{"compound": "GdMoO5", "space_group": "#14", "method": "HSE06 hybrid DFT", "theoretical lowest direct bandgap [eV]": 3.88, "bandgap calculated with spin–orbit coupling (SOC) [eV]": 3.76}
{"compound": "Mg3WN4", "space_group": "#31", "method": "r2SCAN meta-GGA", "volumetric mass density [g/cc]": 5.07, "ΔE vs. competing phases [meV per atom]": -149, "E_coh [eV/atom]": 5.11}
{"compound": "Y3Zr2N4", "space_group": "#12", "method": "r2SCAN meta-GGA", "volumetric mass density [g/cc]": 6.08, "ΔE vs. competing phases [meV per atom]": 42, "E_coh [eV/atom]": 6.49, "DOS at E_F [per eV per atom]": 0.29}
{"compound": "Au7Sb", "space_group": "#225", "method": "r2SCAN meta-GGA", "magnetization M [μB per atom]": 0.00}